DFT results

We ran r2SCAN on Ir4CoRe (space group Amm2, No. 38) and found that its formation energy from the elements is -0.1 eV/atom.
When CoScC (space group P42/mmc, No. 131) is calculated with r2SCAN, the formation energy from the elements is -0.4 eV/atom.
When InCu3PtTm (space group P63/mmc, No. 194) is calculated with r2SCAN, the formation energy from the elements is -0.4 eV/atom.
When V2ZnO6 (space group P-1, No. 2) is calculated with r2SCAN, the formation energy from the elements is -2.3 eV/atom.